DFT results

* Mg4AuAg2 (R-3m): SevenNet-0 (machine-learned potential) (remark: without LO-TO splitting) highest zone-center phonon 237 cm-1
* Nb₃Ta₂W (Cmmm, No. 65): HSE06 volume 18 Å³/atom
* BrClCuLi₄N (Imm2, No. 44), (010) in-plane biaxial strain of +1%: r2SCAN volume 17 Å³/atom
* LaCuAs (P-6m2): PBEsol Drude plasma energy (along c) 2.937 eV, resistivity times mean free path, ρλ (mean over directions) 14.60 10⁻¹⁶ Ω m², resistivity times mean free path, ρλ (in the basal plane) 13.36 10⁻¹⁶ Ω m², resistivity times mean free path, ρλ (along c) 17.96 10⁻¹⁶ Ω m², Poisson's ratio (Hill average) 0.232, longitudinal speed of sound in a polycrystal 4.897 km/s
* Cu₃SSe (R3, No. 146): r²SCAN+SOC density of states within about 0.4 eV of the Fermi level 0.698 states/eV per atom, energy of mixing from Cu3S2 and Cu3Se2 in the R32 structure 4.700 meV/atom
* MgO₂Sn (I4mm, No. 107), (100) in-plane biaxial strain of -0.5%: r²SCAN+D3(BJ) volume 17 Å³/atom
* Fe₂MnNi (I4/mmm, No. 139): r²SCAN-L density of states within about 0.2 eV of the Fermi level 0.871 states/eV per atom, mean Fermi velocity 3.021 10⁵ m/s, spin polarisation near the Fermi level -0.19 %, largest spin moment on one atom 2.081 μB
* Li2InBr3 (P-4m2), at 4 GPa: PBEsol lowest optical phonon at the zone centre (negative if imaginary) 26.06 cm⁻¹, mean electronic relative permittivity 4.543, long-wavelength refractive index (mean over directions) 2.131, birefringence (extraordinary less ordinary index) -0.167
* ordered Ba₀.₅Sr₀.₅CaGe (Pmn2₁, No. 31): PBEsol formation energy -0.6 eV/atom
* CoNiZr₂ (P2₁/m, No. 11), (001) in-plane biaxial strain of +0.5%: EAM (force field) (remark: doubtful: it relaxed to a cell whose proportions differ from the given one's by over 8%) lowest optical phonon at the zone centre (negative if imaginary) 39.35 cm⁻¹
* Al₅Zn (P1̄, No. 2): MACE-MPA-0 (machine-learned potential) (remark: doubtful; without LO-TO splitting) highest zone-center phonon 262 cm-1
* Ba₂InO₆P (Fm3̄m, No. 225): AFQMC cohesive energy 5.110 eV/atom